First-principles data

crystal & space group & functional & lowest direct band-to-band transition energy minus band gap in DD-r2SCANH [eV] \\
\hline
LuInSe2 & R-3m & DD-r²SCANH with spin-orbit coupling & 1.25 \\